PBEsol run on Na₂Hg₂GeSn (P6̄m2, No. 187) finished: formation energy per atom = -0.13 eV atom⁻¹
HSE06 run on Cd₂HgSe₃ (I4/mmm, No. 139) (remark: doubtful: it includes the strain energy of another functional's geometry) finished: formation energy per atom = -0.42 eV atom⁻¹
PBEsol run on Ta₃Ni₄ (I4/mmm, No. 139), ε_[100] = -2%, uniaxial finished: cell volume per atom = 13.5 Å3/atom
LDA run on InGa₅Sb₃As₃ (Pmm2, No. 25) finished: formation energy per atom = -0.18 eV atom⁻¹
PBEsol run on MgZn₆S₆Se (R3m, No. 160) finished: electron effective mass = 0.16 m_e
PBEsol run on CrZn (P4/nmm), on the lattice of CrAl finished: theoretical energy band gap = 0.00 eV
r2SCAN run on PdCo₂PtSn₂ (P3m1, No. 156) finished: ρ_calc = 11.50 g/cm3, average distance from each atom to its closest neighbor = 2.606 angstrom, a = 4.449 angstrom, c = 5.532 angstrom, mean distance between the Sn site and its first-shell neighbors = 2.667 angstrom
r2SCAN run on Mg₃SSe₂ (Immm, No. 71) finished: median optical transition energy = 6.684 eV
HSEsol run on RuCo₂IrRh₂Al₆ (Fmm2, No. 42) finished: theoretical energy band gap = 0.00 eV
PBEsol run on In₄GeP₂Te (I4̄2m, No. 121) finished: bulk modulus K = 53 GPa
HSE06 run on BaSr₂S₃ (C2/c, No. 15) (remark: doubtful) finished: electron effective mass = 0.42 m_e
MACE-MPA-0 (machine-learned potential) run on AgZrP₂ (P4/nmm, No. 129) finished: lowest zone-center optical phonon frequency (negative if imaginary) = -56.77 1/cm